LaMn2Ni3 (space group Cmmm) by r2SCAN meta-GGA -> magnetization M 0.00 μB/atom